Calculated properties

A C-on-Al substitution in alpha-Al₂O₃ (charge 0, spin 1/2, about C3 symmetry, nucleus: Al with 6 O at 1.86 to 1.96 Å, 5.72 Å from the atom with the most spin, mean of 3 alike) was studied in DD-PBE0 on HSE06 geometries (remark: the isotropic part lacks core polarization), where its a_iso(²⁷Al) equals 1.84 MHz and its ²⁷Al anisotropic hyperfine constant b (A∥ = a + 2b) equals 0.20 MHz.